DFT results

Formula; Symmetry; Case; Method; Remark; Result
LaSi₂NbO₈; I-4, #82; -; PET-OMat-S+D3(BJ) (machine-learned potential); -; atomic volume 10.8 Å^3/atom
TiRuAl2; F-43m; +2.4% biaxial strain in the (001) plane; PBEsol; doubtful; static dielectric constant κ 62.7